## gas-phase dissociation GaMe(CF3) → Ga(CF3) + CH3
r2SCAN-D4//ωB97X-D3(BJ) results
remark: not checked against measurements
bond dissociation energy at 0 K: 1.37 eV

## MnP-type NiSi(010) / about 10 Å of melt-quenched TaN / MnP-type NiSi(010) junction, lowest-energy structure of 3 small-cell samples, stack written from bottom to top, close-packed directions parallel
RPBE results
remark: the same calculation in r2SCAN missed its lab check; a learned potential made the glass
rigid work of separation (at the weakest rigid cut): 2.87 J/m²
relaxed work of separation (at the weakest rigid cut): 1.86 J/m²
rigid work of separation (between the lower NiSi and the TaN): 3.48 J/m²
rigid work of separation (between the TaN and the upper NiSi): 2.87 J/m²

## monoclinic Ga1 In1 O4 Zn1 in P2/m, vanadium dopant on a gallium site, ordered cation distribution, stable (not metastable) configuration for each charge state
DFT-HSE06 results
remark: not checked against measurements
relaxation volume (charge 0): 1.7 Å³

## phosphosilicate glass with one P to eight Si (modelled as Si32P4O74), reaction P-O + H2O → P-OH + H-O of one molecule with one P-O bond, at one 1.59 Å bond picked as typical, with the attacked P bonded to 4 O, and the leaving O to 2 P at an angle of 133° to the bond, in the product
r2SCAN+rVV10 results
remark: the glass is a bond-switching model
distance from the attacked P to the leaving O: 3.17 Å
distance from the attacked P to the molecule's O: 1.56 Å
distance from the molecule's O to the transferred H: 2.59 Å
distance from the leaving O to the transferred H: 0.98 Å

## Y-doped zinc-blende Al0.75Sc0.25N (8.33% of cations replaced), σ = 0, single SQS configuration, Al32Sc12Y4N48
r2SCAN+rVV10 results
effective coordination number of Al: 4.0
mean bond length of Al: 1.916 Å
effective coordination number of Sc: 4.0
mean bond length of Sc: 2.074 Å
effective coordination number of Y: 4.0
mean bond length of Y: 2.204 Å

## SiO2 on the polar faces of 4H-SiC, Si dangling bond (backed by three O) (charge +1; 4.3 Å into the amorphous SiO2 from the interface at the Si face (0001) of 4H-SiC; nearest its centre are Si at 0.0 Å, O at 1.6 Å and O at 1.6 Å) in a stack
PBEsol on HSE06 geometries results
remark: atoms' shifts narrowly missed their lab check; one small model of the interface
initial-state O 1s binding-energy shift caused by the defect (one atom 3.1 Å from the defect's centre): 0.59 eV
initial-state Si 2p binding-energy shift caused by the defect (one atom 3.1 Å from the defect's centre, the lower in value of 2 sorts there): 1.00 eV
initial-state Si 2p binding-energy shift caused by the defect (one atom 3.1 Å from the defect's centre, the higher in value of 2 sorts there): 1.57 eV
initial-state O 1s binding-energy shift caused by the defect (one atom 3.2 Å from the defect's centre): 1.37 eV
initial-state O 1s binding-energy shift caused by the defect (one atom 3.3 Å from the defect's centre): 1.26 eV
initial-state O 1s binding-energy shift caused by the defect (one atom 3.6 Å from the defect's centre, the lower in value of 2 sorts there): 0.65 eV

## gas-phase oxidative addition Mo(CH2CHCH2)Cp(CO) + SiH2Cl2 → MoH(CH2CHCH2)(SiHCl2)Cp(CO)
ωB97M-V//ωB97X-D3(BJ) results
remark: this method missed its lab check on transition metals' reaction enthalpies
reaction enthalpy at 298 K: -151.9 kJ/mol
Gibbs energy of reaction at 100 °C and 1 bar: -81.1 kJ/mol
Gibbs energy of reaction at 200 °C and 1 bar: -61.5 kJ/mol
Gibbs energy of reaction at 300 °C and 1 bar: -42.0 kJ/mol
Gibbs energy of reaction at 400 °C and 1 bar: -22.6 kJ/mol

## Ce-doped monoclinic ZrO2 (P21/c) with 6.25% of cation sites substituted, σ = 0, single SQS configuration, Zr30Ce2O64
DFT-r2SCAN results
remark: not checked against measurements
mean optical permittivity: 4.96

## clean W(110), HfCl4 adsorbed on a full inhibitor layer of trimethoxy(propyl)silane (bound by Si(nPr)(OMe)3 → SiC5H13O2* + CH2O* + ½ H2; 2.0 per nm²), less one molecule per cell,, simulation cell cross-section 1.48 nm²
transition-state theory on optB88-vdW//r2SCAN+rVV10 results
remark: not checked against measurements; the reference layer relaxed to a lower form; with estimated vibrations
Arrhenius activation energy of molecular desorption (250 °C): 2.33 eV
log10 of the rate constant of molecular desorption in s⁻¹ (150 °C): -9.4
log10 of the rate constant of molecular desorption in s⁻¹ (250 °C): -4.1
log10 of the rate constant of molecular desorption in s⁻¹ (350 °C): -0.5

## amorphous Ta2O5 with 4.7 OH per nm², bis(ethylbenzene)molybdenum adsorbed, 1.27 nm² cell
transition-state theory on optB88-vdW//r2SCAN+rVV10 results
remark: not checked against measurements; crowded by its periodic images; one patch of a glass that a learned potential made; the slab has a lower form
Arrhenius activation energy of molecular desorption (250 °C): 1.45 eV
log10 of the rate constant of molecular desorption in s⁻¹ (150 °C): 1.2
log10 of the rate constant of molecular desorption in s⁻¹ (250 °C): 4.5
log10 of the rate constant of molecular desorption in s⁻¹ (350 °C): 6.7
log10 of the rate constant of molecular desorption in s⁻¹ (450 °C): 8.3

## SiH adsorbed on Si-terminated NiSi2(111)
optB88-vdW//rev-vdW-DF2 results
remark: the same calculation in rev-vdW-DF2 missed its lab check
formation energy (against SiH4(g) and H2(g)): -0.07 eV

## the Σ49 (9-14)[11-2] symmetric tilt grain boundary in fcc Ir
LAK + Landauer transport results
remark: the same calculation in r2SCAN missed its lab check
specific resistance: 0.662 fΩ m²
mean electron reflection probability: 57.2 %
Landauer conductance per area: 0.8638 ×10¹⁵ S/m²

## amorphous indium gallium oxide with an atomic In:Ga ratio of 1:5, Ga atom (bonded to 5 O at 1.81 to 2.09 Å), quenched structure 2, no defects
LAK on r2SCAN geometries results
remark: such values missed their lab check; a learned potential made the glass
quadrupole coupling C_Q of ⁷¹Ga: -25.3 MHz

## non-crystalline Si3N4 with 4.3 surface NH2 and 4.3 surface NH per square nanometer, reaction N-H* + Hf(NO3)4 → N-Hf(NO3)3* + HNO3, simulation cell cross-section 1.16 nm²
optB88-vdW//r2SCAN+rVV10 results
remark: not checked against measurements; its edge-sharing tetrahedra may be unusually reactive; one patch of a glass that a learned potential made; the slab has a lower form
reaction energy (from the separated reactants to the adsorbed products): -0.91 eV
reaction energy (from the separated reactants to the separated products): -0.39 eV
desorption energy of the gaseous product: 0.52 eV

## SiHCl3 adsorbed on Co(0001)
optB88-vdW//rev-vdW-DF2 results
remark: the same calculation in rev-vdW-DF2 missed its lab check; some starts fell apart, so it may be short-lived
adsorption energy (negative if bound): -0.53 eV
formation energy (against HCl(g), SiH4(g) and H2(g)): -3.03 eV

## Mo(110), with half a layer of O in threefold hollows (2×1), band of the antisymmetric Mo-O stretch of O bonded to three Mo (the lower in wavenumber of 2 such; 8 modes per cell), supercell cross-section 1.1 nm²
DFT-PBEsol results
remark: not checked against measurements
infrared intensity (per cell, field normal to the surface): 3.9 km/mol

## the gas-phase dissociative electron attachment e⁻ + BH(NH2) → BH + NH2⁻
CCSD(T)//ωB97X-D3(BJ) results
remark: not checked against measurements
thermochemical threshold energy at 0 K: 4.17 eV

## amorphous SiO2 with 4.1 OH per nm², bis(ethylcyclopentadienyl)ruthenium adsorbed on a full inhibitor layer of CF3COOH (bound by CF3COOH + OH* → C2O2F3* + H2O; 3.4 per nm²), less one molecule per cell,, 1.45 nm² cell, gas at 10 Pa
transition-state theory on rev-vdW-DF2//r2SCAN+rVV10 results
remark: not checked against measurements; one patch of a glass that a learned potential made; the slab has a lower form; with estimated vibrations
log10 of the equilibrium fractional coverage by the intact molecule, ignoring reactions (250 °C): -8.2

## gas-phase reaction TaF4(NMe2) → TaHF4 + MeN=CH2
PBE0-D3(BJ) results
magnitude of the transition state's imaginary frequency: 315 cm-1
C-H distance in the transition state (breaking bond): 1.908 Å
Ta-N distance in the transition state (breaking bond): 2.249 Å
Ta-H distance in the transition state (forming bond): 1.844 Å

## Si(OEt)4 adsorbed on hydroxylated α-Al2O3(0001), with 15.3 bridging OH per nm², molecular adsorbate, areal density 0.73 nm⁻²
r2SCAN+rVV10 results
deformation energy of the surface: 0.07 eV
deformation energy of the adsorbate: 0.10 eV
interaction energy of the deformed adsorbate and surface: -1.29 eV
nonlocal dispersion term of the adsorption energy: -0.64 eV

## ZrO2, polar orthorhombic Pca21 structure, O sublattice 1.56% vacant with no charge compensation, Zr32O63 cell, single-domain (111) film at 0% equibiaxial strain, index 1 for the long axis and 3 for the direction of polarization with respect to fluorite
DFT (LDA) results
remark: not checked against measurements
piezoelectric constant e33: -1.98 C/m²
piezoelectric constant e31: -1.13 C/m²
piezoelectric constant e32: -1.69 C/m²
piezoelectric constant e15: -0.17 C/m²
piezoelectric constant e24: 0.76 C/m²

## gas-phase oxidative addition of CH4 to CuCl to form CuH(CH3)Cl
CCSD(T)//ωB97X-D3(BJ) results
remark: the same calculation in ωB97M-V missed its lab check on transition metals' reaction enthalpies; a large T1 diagnostic; a species has a lower, rearranged form
reaction enthalpy at 298 K: 269.8 kJ/mol

## hydrogen at the coincidence-lattice interface between Mo(110) and the N-terminated (000-1) face of wurtzite-structure AlN, one solute atom per 0.84 nm², with AlN strained 1.4% and -0.6% to fit a 6:5 surface-cell match at 19.5° rotation
RPBE results
remark: not checked against measurements; an idealized interface, with no sites tried inside the AlN
segregation energy from an interstitial site in bulk Mo (negative if bound) (most stable site): -0.52 eV

## a shorted capacitor of wurtzite AlN (0001) between Ti(0001) electrodes, 8 cation planes thick, hcp Ti strained to fit the film, single domain, at the interface that the polarization points toward
r2SCAN+rVV10 results
remark: not checked against measurements; the electrode is strained by up to 5.9%; an interface reacted; the film reconstructed here
distance from the film's outermost cations to the electrode's first plane: 2.25 Å
buckling of the electrode's first plane: 0.00 Å
Bader charge of the nearer half of the electrode: 27.22 e/nm²
mean Bader charge of the film's outermost N: -1.89 e
greatest height of the film's N beyond its outermost cations: 3.33 Å

## clean Ta(110), ordered monolayer of the phosphonic acid C12H27O3P (R-PO(OH)2 → RPO3* + H2, R = dodecyl), grafting density 5.21 molecules/nm², 2 per simulation cell
optB88-vdW on rev-vdW-DF2 geometries results
remark: not checked against measurements
reaction energy per molecule (from the uncoated surface and the gas, negative if favourable): -5.01 eV

## deprotonation of [Ga(OH)(H2O)5]²⁺ in water to give [Ga(OH)2(H2O)4]⁺ and H⁺
ωB97M-V/C-PCM//B3LYP-D4 with no outer waters and a literature proton hydration energy results
remark: the same calculation in ωB97M-V/SMD missed its lab check
pKa at 25 °C: -6.1

## cubic Ge in Fd-3m, Ge vacancy at the 90° Shockley partial, Burgers vector 1/6⟨112⟩, line along ⟨110⟩, glide plane (111), core structure: glide set, with the double-period reconstruction, one defect per 16.1 Å of line
dielectric-dependent r2SCAN hybrid on r2SCAN geometries results
remark: the same calculation in r2SCAN missed its lab check in Si; an electronic state is unsure
binding energy to the dislocation (positive if they attract, Fermi level at mid-gap, charge -1 at the core and -2 in the bulk): 1.55 eV

## gas-phase dissociation GaMe2(NSi2H6) → GaMe2 + NSi2H6
ωB97M-V//ωB97X-D3(BJ) results
remark: not checked against measurements
bond dissociation energy at 0 K: 4.29 eV

## 2H-MoTe2, aluminum dopant on a molybdenum site, atoms exchanged with reservoirs of the pure elements
DFT-HSE06 results
remark: a hybrid suits this metal reservoir poorly; not checked against measurements
formation energy with Fermi level in mid gap: 1.97 eV
most stable charge with Fermi level in mid gap: -1 e
formation energy with Fermi level at valence band top (charge 0): 2.16 eV
formation energy with Fermi level at valence band top (charge -1): 2.58 eV
formation energy with Fermi level at valence band top (charge -2): 3.45 eV

## cubic BAs in F-43m, Hf on B's site
DFT-r2SCAN results
remark: this charge state isn't settled
distance from the Hf atom to its nearest neighbour, As (charge +1): 2.36 Å
displacement of the Hf atom from the lattice site (charge +1): 1.05 Å
distance from the Hf atom to its nearest neighbour, B (charge 0): 2.36 Å
displacement of the Hf atom from the lattice site (charge 0): 1.53 Å
distance from the Hf atom to its nearest neighbour, B (charge -1): 2.18 Å
displacement of the Hf atom from the lattice site (charge -1): 1.95 Å

## gas-phase dissociation Ta(NEt2)3⁻ → Ta(NEt2)2⁻ + NEt2
ωB97M-V//ωB97X-D3(BJ) results
remark: not checked against measurements; a ground state's spin is unsure; more diffuse functions might bind the anion more; the ion is at best metastable
dissociation energy at 0 K: 3.40 eV

## non-crystalline In–Ga–Zn oxide with [In]:[Ga]:[Zn] = 3:1:1, In atom (neighbours O at 2.10, 2.11, 2.28 and 2.29 Å; nearest metal Ga at 3.21 Å; 2.12 Å from the defect) with the most spin in its sphere at an O vacancy (charge +1; the missing O was bonded to 4 In; nearest metals In at 2.1 Å, In at 2.2 Å, In at 2.6 Å, In at 2.6 Å and In at 3.7 Å)
DFT-r2SCAN results
remark: not checked against measurements; a learned potential made the glass; it may ionize in a larger cell; this method's Ga and In couplings were 30 to 70% too small in two measured radicals; the isotropic part lacks core polarization; this form is never the stable one in HSE06
isotropic ¹¹⁵In hyperfine coupling: 2256 MHz
principal ¹¹⁵In hyperfine value (smallest in size): 2205 MHz
principal ¹¹⁵In hyperfine value (middle in size): 2212 MHz
principal ¹¹⁵In hyperfine value (largest in size): 2351 MHz